{"formula": "iodyl disulfate (S₂I₂O₁₁)", "sg": "P2₁/c, no. 14", "xc": "r2SCAN+rVV10", "hole polaron level above the VBM [eV]": 2.47, "EST (hole) [eV]": 0.92}
{"formula": "SrZn₃Ga", "sg": "I4mm, no. 107", "xc": "PBEsol", "enthalpy of formation [eV per atom]": -0.29}